With r2SCAN+rVV10, we obtain for Rb₃FeS₃ [P2₁/c, No. 14] (for T = 300 K) a lattice thermal conductivity of 0.40 W/(m K), an isotopically pure lattice thermal conductivity of 0.40 W/(m K), a lattice thermal conductivity in 100 nm grains of 0.37 W/(m K), a lattice thermal diffusivity of 0.30 mm²/s, an isochoric heat capacity of 1.32 MJ/(m³ K) and a heat capacity weighted anharmonic linewidth percent of frequency of 6.7.